{"formula": "Hf2NbPd9", "sg": "P4/mmm", "case": "Zr dopant on a Hf site (Zr_Hf), 1 out of 4", "xc": "r²SCAN", "lattice constant a [Å]": 3.967, "lattice constant c [Å]": 11.95, "mean dopant–neighbour distance over the 12 closest atoms [Å]": 2.819, "relative change in mean atomic volume [%]": 0.212}
{"formula": "wolframite-type gallium orthotantalate", "sg": "P2/c", "case": "Cr dopant on a Ta site (Cr_Ta), 1 out of 8", "xc": "HSE", "lattice constant a [Å]": 4.578, "b [Å]": 5.558, "lattice constant c [Å]": 4.947, "mean dopant–neighbour distance over the 6 closest atoms [Å]": 1.891, "relative change in mean atomic volume [%]": -0.983}
{"formula": "B2 VRu", "sg": "Pm-3m", "case": "Lu dopant on a vanadium site (Lu_V), Lu doping level: 6.25%", "xc": "GGA-PBEsol", "lattice constant a [Å]": 2.992, "mean dopant–neighbour distance over the 8 closest atoms [Å]": 2.712, "relative change in mean atomic volume [%]": 2.167}
{"formula": "Ti3Co", "sg": "Cmcm", "case": "Pd dopant on a Co site (Pd_Co), 1 out of 6", "xc": "r²SCAN", "lattice constant a [Å]": 2.909, "b [Å]": 10.08, "lattice constant c [Å]": 8.484, "mean dopant–neighbour distance over the 6 closest atoms [Å]": 2.554, "relative change in mean atomic volume [%]": 1.578}
{"formula": "CsRbCu2F6", "sg": "I422", "xc": "r²SCAN", "remark": "doubtful: two programs disagree under PBEsol", "lattice constant a [Å]": 6.253}
{"formula": "HgZn5Se6", "sg": "P1", "case": "Cu dopant on a Zn site (Cu_Zn) (site 1 of 5), 1 out of 20", "xc": "r²SCAN", "lattice constant a [Å]": 4.027, "b [Å]": 6.664, "lattice constant c [Å]": 10.76, "mean dopant–neighbour distance over the 4 closest atoms [Å]": 2.420, "relative change in mean atomic volume [%]": -0.554}
{"formula": "Ti3MnRh2", "sg": "P4/mmm", "xc": "r²SCAN", "lattice constant a [Å]": 3.047, "lattice constant c [Å]": 9.114}
{"formula": "stannite Cu2HgSnS4", "case": "Ge dopant on a Cu site (Ge_Cu), 1 out of 8", "xc": "r²SCAN", "lattice constant a [Å]": 5.661, "lattice constant c [Å]": 11.05, "mean dopant–neighbour distance over the 4 closest atoms [Å]": 2.600, "relative change in mean atomic volume [%]": 3.733}
{"formula": "SrNi2Si2", "sg": "I4/mmm", "xc": "r²SCAN", "lattice constant a [Å]": 4.049, "lattice constant c [Å]": 10.21}
{"formula": "Cd4HgZnTe6", "sg": "R3", "case": "Bi dopant on a Te site (Bi_Te) (next to 4 Cd), 1 out of 12", "xc": "r²SCAN", "lattice constant a [Å]": 7.905, "lattice constant c [Å]": 22.78, "mean dopant–neighbour distance over the 4 closest atoms [Å]": 2.845, "relative change in mean atomic volume [%]": 0.436}
{"formula": "Ti2Ru", "sg": "I4/mmm", "case": "Mo dopant on a Ti site (Mo_Ti), 1 out of 18", "xc": "r²SCAN", "lattice constant a [Å]": 3.073, "lattice constant c [Å]": 9.604, "mean dopant–neighbour distance over the 14 closest atoms [Å]": 2.879, "relative change in mean atomic volume [%]": -0.340}
{"formula": "Zr3Ti2N5", "sg": "I4/mmm", "xc": "r²SCAN", "lattice constant a [Å]": 3.164, "lattice constant c [Å]": 22.32}
{"formula": "hafnium molybdate", "sg": "P-3m1", "xc": "r2SCAN+rVV10", "lattice constant a [Å]": 5.884, "lattice constant c [Å]": 5.517, "mass per unit volume [g/cm3]": 5.004, "mean nearest-neighbour distance [Å]": 1.782, "mean interlayer d-spacing [Å]": 5.517}
{"formula": "KInO2", "sg": "R-3m", "xc": "r²SCAN", "lattice constant a [Å]": 3.310, "lattice constant c [Å]": 18.31}
{"formula": "praseodymium oxide iodide", "sg": "Cmme", "case": "Br dopant on an I site (Br_I), 1 out of 8", "xc": "rVV10", "lattice constant a [Å]": 5.816, "b [Å]": 5.819, "lattice constant c [Å]": 9.031, "mean dopant–neighbour distance over the 17 closest atoms [Å]": 3.810, "relative change in mean atomic volume [%]": -1.286}
{"formula": "fluorite calcium difluoride", "xc": "r²SCAN", "lattice constant a [Å]": 5.439, "measured": "a = 5.45 Å"}
{"formula": "MnAl12", "sg": "Im-3", "case": "Re substituting for Mn, 1 in 4", "xc": "r²SCAN", "lattice constant a [Å]": 7.433, "mean dopant–neighbour distance over the 12 closest atoms [Å]": 2.692, "relative change in mean atomic volume [%]": 0.724}
{"formula": "TiTaV2O6", "sg": "R3", "xc": "r²SCAN", "lattice constant a [Å]": 5.130, "lattice constant c [Å]": 14.22}
{"formula": "Ru2Co2PtAl5", "sg": "P4mm", "xc": "r²SCAN", "lattice constant a [Å]": 2.964, "lattice constant c [Å]": 14.51}
{"formula": "Mg3Cd3S5Se", "sg": "Pm", "case": "Ag dopant on a Mg site (Ag_Mg) (site 3 of 3), 1 out of 6", "xc": "r²SCAN", "lattice constant a [Å]": 7.132, "b [Å]": 4.115, "lattice constant c [Å]": 10.06, "mean dopant–neighbour distance over the 4 closest atoms [Å]": 2.540, "relative change in mean atomic volume [%]": 0.155}
{"formula": "CaMg2Ir", "sg": "Cmcm", "case": "Ag dopant on a Mg site (Ag_Mg), 1 out of 16", "xc": "r²SCAN", "lattice constant a [Å]": 4.248, "b [Å]": 10.27, "lattice constant c [Å]": 8.020, "mean dopant–neighbour distance over the 12 closest atoms [Å]": 3.111, "relative change in mean atomic volume [%]": -0.786}
{"formula": "NbCuAl2", "sg": "P4/mmm", "case": "Zn dopant on a Cu site (Zn_Cu), 1 out of 8", "xc": "r²SCAN", "lattice constant a [Å]": 3.961, "lattice constant c [Å]": 3.779, "mean dopant–neighbour distance over the 12 closest atoms [Å]": 2.783, "relative change in mean atomic volume [%]": 0.408}
{"formula": "PdAl3", "sg": "P2_1/m", "case": "Cd dopant on an Al site (Cd_Al) (3-fold site), Cd doping level: 3.33%", "xc": "GGA-PBEsol", "lattice constant a [Å]": 3.370, "b [Å]": 8.125, "lattice constant c [Å]": 4.953, "mean dopant–neighbour distance over the 3 closest atoms [Å]": 2.773, "relative change in mean atomic volume [%]": 1.253}
{"formula": "Fe4B3", "sg": "C2/c", "xc": "GGA-PBEsol", "lattice constant a [Å]": 6.355, "b [Å]": 4.924, "lattice constant c [Å]": 7.540, "mass per unit volume [g/cm3]": 7.338, "mean nearest-neighbour distance [Å]": 1.948, "angle between the a and c axes of the conventional cell [deg]": 101.1}
{"formula": "RaB2SnO6", "sg": "R-3", "xc": "HSE", "lattice constant a [Å]": 5.068, "lattice constant c [Å]": 18.04}
{"formula": "TaNb2WCo8", "sg": "P3m1", "case": "Zr substituting for Nb (next to 12 Co, 1 Nb and 3 W), 1 in 6", "xc": "r²SCAN", "lattice constant a [Å]": 4.706, "lattice constant c [Å]": 7.691, "mean dopant–neighbour distance over the 16 closest atoms [Å]": 2.815, "relative change in mean atomic volume [%]": 0.698}
{"formula": "fergusonite LuNbO4", "sg": "C2/c", "case": "Re substituting for Lu, 1 in 4", "xc": "HSE", "lattice constant a [Å]": 6.918, "b [Å]": 10.92, "lattice constant c [Å]": 4.960, "mean dopant–neighbour distance over the 8 closest atoms [Å]": 2.337, "relative change in mean atomic volume [%]": -1.327}
{"formula": "AsP", "sg": "R-3m", "xc": "r2SCAN+D3(BJ)", "lattice constant a [Å]": 3.529, "lattice constant c [Å]": 22.29, "mass per unit volume [g/cm3]": 4.388, "mean nearest-neighbour distance [Å]": 2.388, "mean interlayer d-spacing [Å]": 3.714}
{"formula": "CaGa4O7", "sg": "C2/c", "case": "Pb substituting for Ga (site 2 of 2), 1 in 8", "xc": "r²SCAN", "lattice constant a [Å]": 12.98, "b [Å]": 9.373, "lattice constant c [Å]": 5.724, "mean dopant–neighbour distance over the 4 closest atoms [Å]": 2.195, "relative change in mean atomic volume [%]": 3.856}
{"formula": "L12 TiPt3", "case": "Pd dopant on a Pt site (Pd_Pt), 1 out of 24", "xc": "r²SCAN", "lattice constant a [Å]": 3.920, "mean dopant–neighbour distance over the 12 closest atoms [Å]": 2.768, "relative change in mean atomic volume [%]": -0.098}
{"formula": "Mn3Fe3PtNi", "sg": "P4mm", "xc": "GGA-PBEsol", "remark": "doubtful", "lattice constant a [Å]": 3.541, "lattice constant c [Å]": 7.111}
{"formula": "MoSi2-type Ti2Pd", "sg": "I4/mmm", "case": "In dopant on a Ti site (In_Ti), 1 out of 18", "xc": "r²SCAN", "lattice constant a [Å]": 3.093, "lattice constant c [Å]": 10.09, "mean dopant–neighbour distance over the 14 closest atoms [Å]": 2.985, "relative change in mean atomic volume [%]": 1.014}